First-principles data

Formula	System	Method	Remark	Lower end of the band's harmonic frequency range [cm-1]	Position of the band's highest-lying mode in the harmonic approximation [cm-1]
alpha-cristobalite SiO₂(101) with mixed OSiMe3/OH termination (2.4 and 2.4 groups/nm², respectively)	band of the symmetric C-H stretch of CH3 bonded to Si (the higher in wavenumber of 2 such; 2 modes per cell) at the reacting site after the step O-H* + HfCl4 → O-HfCl3* + HCl, 1.6 nm² cell	r2SCAN+rVV10	such values missed their lab check in r2SCAN+rVV10; one of several forms of this termination; the product may have lower forms	3016	3021